First-principles data

Crystal; System; Method; Remark; Cl 2p binding energy minus that of interstitial chlorine in charge state +1 [eV]
silicon-I; Cl-As pair (Cl_i–As_Si), charge 0, atom: Cl with 1 Si at 2.06 Å, part of the defect; PBEsol ΔSCF on r2SCAN geometries; "such values missed their lab check, which had only other elements; one k-point can split like atoms by about 0.3 eV"; -1.46